Task: estimate the rev-vdW-DF2//r2SCAN+rVV10 result for the reaction O-H* + WF6 → O-WF5* + HF on amorphous Al2O3 with 7.2×10¹⁴ OH/cm² (1.11 nm² cell) (remark: not checked against measurements; one patch of a glass that a learned potential made; other bonds change too; the slab has a lower form).
Answer: energy change of reaction from isolated reactants to adsorbed products -0.86 eV, energy of the separated products relative to the separated reactants -0.17 eV and desorption energy of the gaseous by-product 0.69 eV

Task: estimate the GGA-PBEsol result for a freestanding 0.64-nm-thick (10-10)-oriented thin film of Co (No. 194) (6 atomic layers, both faces Co-terminated and cut 0.71 Å above the next layer) (remark: this method missed its lab check on elements' work functions).
Answer: work function 4.84 eV